Calculated properties

Task: estimate the LAK on r2SCAN geometries result for an O atom (bonded to 3 In and 1 Zn at 1.92 to 2.31 Å) in In-Zn-O in the amorphous phase (In:Zn at. ratio 5:1) (defect-free, quenched sample 2) (remark: such values missed their lab check; a learned potential made the glass).
Answer: ¹⁷O quadrupole coupling C_Q (eQV_zz/h) -2.21 MHz

Task: estimate the r2SCAN meta-GGA result for a Zn atom (bonded to 4 O; 3.73 Å from the defect) at an O vacancy holding two H (charge +2; as one H on metal and a hydroxyl; the missing O was bonded to 3 In and 1 Zn; nearest metals Zn at 1.9 Å, In at 2.0 Å, In at 2.3 Å, In at 2.9 Å and Zn at 3.7 Å) in amorphous In-Ga-Zn-O (In:Ga:Zn = 1:1:2) (remark: such values missed their lab check; a learned potential made the glass).
Answer: ⁶⁷Zn NQCC (C_Q) -36.6 MHz and ηQ 0.69

Task: estimate the scalar-relativistic LDA result for a pair of neutral O and Na atoms in vacuum (lowest electronic state found, head-on collision, by centre-of-mass energy) (remark: not checked against measurements).
Answer: r_min at 1000 eV 0.2918 angstrom and r_min at 3000 eV 0.1638 angstrom

Q: What does DD-PBE0 on HSE06 geometries give for the V_Zr–V_O complex in monoclinic ZrO₂ (charge -3, spin 1/2, on the O site with 3 Zr at a mean 2.09 Å, about C1 symmetry, nucleus: Zr with 6 O at 2.05 to 2.27 Å, 3.43 Å from the atom with the most spin) (remark: not checked against measurements)?
A: The ⁹¹Zr quadrupole coupling constant CQ is -49.5 MHz.

Task: estimate the ωB97X-D3(BJ) result for gaseous GeMe2(vinyl)⁺ (singlet, cation of: dimethyl(vinyl)germanium).
Answer: Hirshfeld charge on Ge 0.69 e, Hirshfeld charge per methyl ligand 0.09 e and q_Hirshfeld(vinyl) 0.14 e

Q: What does r2SCAN+rVV10 give for the etch step NF3(g) → F (on 1 Ir) + NF2 (on 1 Ir) (NF3 breaking its N-F bond) on unpassivated IrO₂(110) surface (1.20 nm² cell) (remark: a structure isn't fully relaxed)?
A: The ZPE(product) − ZPE(separated reactants) is 0.03 eV.

Q: What does r2SCAN meta-GGA give for the 11 O atoms (those within 4 Å of the defect) at interstitial H (charge -1; as H on metal; nearest metals Zn at 1.6 Å, Ga at 2.6 Å, Zn at 2.6 Å, Zn at 3.0 Å and Ga at 3.1 Å) in Ga-Zn-O in the amorphous phase (Ga:Zn at. ratio 1:1) (remark: not checked against measurements; a learned potential made the glass; usually not the lowest form at this charge; without the cell's charged background, about 0.2 eV higher per unit of positive charge)?
A: The initial-state contribution to the mean oxygen 1s binding-energy shift from the same atoms in the absence of the defect is -0.10 eV.

Q: What does DD-r2SCAN give for a Sr_La center in hexagonal La₂O₃ (in its lowest form at each charge) (remark: not checked against measurements)?
A: The Ω_rel for q = -1 with EF at the valence-band maximum is 1.7 Å³, the Ω_rel for q = -1 with EF at the conduction-band minimum is 1.2 Å³, the dΔE_f/dε for (001) in-plane biaxial strain (positive in tension), q = -1, εF = 0 at the VBM is -48 meV/% and the first derivative of the defect formation energy with respect to tensile strain, [100] uniaxial stress, q = -1, Fermi level pinned at the top of the valence band is -9 meV/%.

Task: estimate the transition-state theory on CCSD(T)//PBE0-D3(BJ) result for the gas-phase reaction SbH2(iBu) → SbH3 + Me2C=CH2 (remark: not checked against measurements).
Answer: log10 of the high-pressure-limit unimolecular rate constant k∞ in s⁻¹ at 200 °C -12.5, log10 of the high-pressure-limit unimolecular rate constant k∞ in s⁻¹ at 300 °C -7.9 and log10 of the high-pressure-limit unimolecular rate constant k∞ in s⁻¹ at 400 °C -4.7

Task: estimate the scalar-relativistic PBE0 result for a pair of neutral B and Fe atoms in vacuum (lowest electronic state found, relative to the separate atoms) (remark: not checked against measurements).
Answer: two-body interaction energy at 0.8 Å separation 48.58 eV, two-body interaction energy at 0.9 Å separation 26.83 eV, two-body interaction energy at 1 Å separation 14.47 eV, two-body interaction energy at 1.1 Å separation 7.396 eV, two-body interaction energy at 1.2 Å separation 3.266 eV and two-body interaction energy at 1.3 Å separation 0.776 eV

Q: What does r2SCAN meta-GGA give for Co (P6₃/mmc) (under a constant hydrostatic tension of 2 GPa, in tension along [2-1-10], other stresses relaxed, stress and strain counted from the hydrostatic state)?
A: The σ_true at 1% tensile strain is 1.48 GPa, the σ_true at 1.75% tensile strain is 2.31 GPa, the σ_true at 2.1% tensile strain is 2.67 GPa, the σ_true at 2.5% tensile strain is 2.85 GPa, the σ_true at 2.8% tensile strain is 2.93 GPa and the σ_true at 3.1% tensile strain is 2.82 GPa.

Q: What does r2SCAN meta-GGA give for an H atom (neighbours Zn at 1.65 Å (which has 3 O), In at 2.08 Å (5 O); nearest O at 2.48 and 2.62 Å) at interstitial H (charge 0; as H on metal; nearest metals Zn at 1.6 Å, In at 2.1 Å, Zn at 3.2 Å, In at 3.5 Å and Ga at 3.6 Å) in low-density a-InGaZnO₄ (ρ = 4.75 g/cm³) (remark: a learned potential made the glass; the structure isn't a minimum in HSE06; this form is never the stable one in HSE06)?
A: The isotropic ¹H HFCC is 570 MHz, the ¹H hyperfine coupling tensor principal component (smallest in magnitude) is 568 MHz, the principal value of A(¹H) with the second-largest magnitude is 571 MHz and the largest-magnitude eigenvalue of the ¹H hyperfine matrix is 572 MHz.

Task: estimate the r2SCAN+rVV10 result for the reaction Sc* + PMe3(g) → Sc(PMe3)* at a top Sc atom (originally bonded to 5 F) on fivefold site of ScF₃(100) (1.62 nm² cell) (remark: not checked against measurements).
Answer: ΔE of ligand uptake -1.71 eV

Task: estimate the rev-vdW-DF2 result for one carbon atom incorporated on the nickel sublattice of NiSi at 1.6 Å below the Ni/Si-terminated (010) face (axes b < a < c, C relaxes off the site).
Answer: C height above the topmost atoms of the clean surface 0.07 angstrom, off-center displacement of C 1.76 angstrom, r(C–nearest Si) 1.82 angstrom, r(C–nearest Ni) 1.98 angstrom, atoms-in-molecules (AIM) charge of carbon -2.08 e and largest host-lattice atomic displacement u_max 0.58 angstrom

Q: What does a mean-field microkinetic model on optB88-vdW//rev-vdW-DF2 (worse than guessing on published processes) give for thermal ALD of RuSi on Ru/Si-terminated CsCl-type RuSi(110) from Ru(EtCp)2, then SiCl4, then H2 (doses: 10 Pa for 2 s then 100 Pa for 10 s then 100 Pa for 10 s, with 5 s purges) (remark: this model missed its lab check; growth from the precursor alone may be false; the model has no sink for the precursor's carbon, so any that stays limits growth; some by-products' volatility is assumed; no growth of RuSi, with solid SiC favoured; that may be false, as this functional puts deposition too far uphill; not yet steady)?
A: The net Ru GPC at 200 °C is 0.00 atoms/nm² and the net Si GPC at 200 °C is 0.00 atoms/nm².

Task: estimate the r2SCAN meta-GGA result for an O atom (bonded to 1 In and 2 Ga; 2.74 Å from the defect) at an O vacancy (charge 0; the missing O was bonded to 3 Ga; nearest metals Ga at 1.4 Å, Ga at 1.5 Å, Ga at 2.3 Å, Ga at 2.7 Å and Ga at 3.4 Å) in amorphous In-Ga oxide (In:Ga = 1:5) (remark: not checked against measurements; a learned potential made the glass; includes a lasting rearrangement of the glass; with the core hole its sign may differ).
Answer: initial-state O 1s core-level binding energy shift relative to the O average in the defect-free film -0.21 eV and O 1s binding energy shift in the initial-state approximation, relative to the same atom without the defect -0.10 eV

Q: What does binary-encounter-Bethe (BEB) theory on Hartree-Fock orbitals with an ωB97M-V threshold give for gaseous FeF(CO)2 (name: dicarbonylfluoroiron) (remark: not checked against measurements; Hartree-Fock's electronic state may differ from DFT's; a ground state's spin is unsure)?
A: The Maxwellian-averaged ionization rate coefficient at an electron temperature of 2 eV is 1.8e-16 m³/s, the Maxwellian-averaged ionization rate coefficient at an electron temperature of 3 eV is 1.2e-15 m³/s, the Maxwellian-averaged ionization rate coefficient at an electron temperature of 5 eV is 7.2e-15 m³/s and the Maxwellian-averaged ionization rate coefficient at an electron temperature of 10 eV is 4.3e-14 m³/s.

Task: estimate the HSE06 hybrid DFT result for a Siᵢ center in beta-Si₃N₄ (charge -1, spin 1/2, about Cs symmetry, nucleus: N with 3 Si at 1.74 to 1.76 Å, 2.89 Å from the atom with the most spin).
Answer: isotropic ¹⁴N hfcc -1.11 MHz, axial part b of the ¹⁴N hyperfine interaction (A∥ = a_iso + 2b) -0.17 MHz, quadrupolar coupling constant CQ for nitrogen-14 -2.73 MHz, quadrupolar asymmetry parameter ηQ 0.01, atomic spin population (Voronoi partitioning) -0.003 electrons and p-projected spin magnetization within the atom's PAW sphere -0.003 electrons

Q: What does HSE06 ΔSCF on r2SCAN+rVV10 geometries give for an N atom (bonded to 2 C and Zr) of intact adsorbed Zr(NMe2)4 on bare α-Al2O3(0001) (coverage 0.73 per nm²) (remark: its lab check passed, but had no case like this)?
A: The N 1s binding energy (referenced to the vacuum level of the adsorbate-free surface, calibrated to one measured line) is 402.81 eV.

Q: What does r2SCAN meta-GGA give for an O atom (bonded to 3 In and 1 Zn; to 2 In and 1 Zn without the defect; 3.29 Å from the defect) at an O vacancy holding one H (charge +1; as H on metal; the missing O was bonded to 3 In and 1 Zn; nearest metals In at 2.1 Å, In at 2.2 Å, Zn at 2.4 Å, In at 2.8 Å and In at 3.4 Å) in amorphous In-Ga-Zn-O (In:Ga:Zn = 10:1:1) (remark: not checked against measurements; a learned potential made the glass; without the cell's charged background, about 0.2 eV higher per unit of positive charge; with the core hole its sign may differ)?
A: The initial-state O 1s core-level binding energy shift relative to the O average in the defect-free film is -0.36 eV and the O 1s binding energy shift in the initial-state approximation, relative to the same atom without the defect is 0.17 eV.

Task: estimate the HSE06 hybrid DFT result for a molecule of O₂ occupying an interstice of the amorphous In₂O₃ network (at a site beside a void where it rests at charge 0 as a triplet O2 molecule, with O bonded to no metal, and O bonded to no metal, Fermi level at the conduction band minimum, against O2 gas) (remark: a learned potential made the glass; not checked against measurements, and a related check on crystals missed; without dispersion; one site in one model).
Answer: formation energy of the defect in the 0 charge state 0.97 eV and formation energy of the defect in the -1 charge state 1.41 eV

Task: estimate the scalar-relativistic ωB97M-V result for a pair of neutral Xe and W atoms in vacuum (lowest electronic state found, head-on collision, by centre-of-mass energy) (remark: not checked against measurements).
Answer: r_min at 300 eV 1.017 angstrom, r_min at 1000 eV 0.756 angstrom and r_min at 3000 eV 0.556 angstrom

Task: estimate the B3LYP-D4/C-PCM with no outer waters result for aqueous [Cu(OH)4]²⁻ (square planar, doublet).
Answer: O-H bond distance (most positive H) 0.968 angstrom, zero-point vibrational energy 127.8 kJ mol⁻¹, harmonic Cu–ligand symmetric stretching frequency 432 1/cm and coordination number of Cu 4

Task: estimate the HSE06 hybrid DFT result for polar o-Hf₀.₅Zr₀.₅O₂ with 18.8% of the cations replaced by Ga and 4.69% of the O sites left vacant as compensation (stress-free, one quasi-random Hf13Zr13Ga6O61 cell) (remark: not checked against measurements).
Answer: B_VRH 162 GPa and GH 77 GPa